YPt2Sn (Fm-3m) was studied in r²SCAN-L, where its energy of formation equals -0.89 eV per atom.
Lu2HfO5 (C2/c) was studied in r²SCAN+rVV10, where its energy of formation equals -3.85 eV per atom.
Within r2SCAN, AuLiO2 (No. 63) is found to have an energy of formation of -0.84 eV per atom.
Mg2TiSn (P4/mmm) was studied in MACE-MPA-0 (machine-learned potential), where its energy of formation equals -0.16 eV per atom.
AgPdZr (No. 129) was studied in r²SCAN+SOC, where its energy of formation equals -0.39 eV per atom.
Within PBEsol, InZnAgHf (No. 99) is found to have an energy of formation of -0.15 eV per atom.
Within RPA@r²SCAN, Mg2SiO4 (dimagnesium silicate) (No. 227) is found to have an energy of formation of -3.10 eV per atom. In experiments on it, the formation enthalpy is -2127 kJ/mol (ringwoodite, 298 K).
Within PET-OMat-S (machine-learned potential), Nb3Mo2Co (P4/mmm) is found to have an energy of formation of -0.06 eV per atom.